DFT results

Compound  Functional  Strain plus steric repulsion energy [eV per dimer]  IE [eV]
−1%-strained surface with Cl-Si-O-Si-OH dimer units  DFT-PBE  0.03  5.62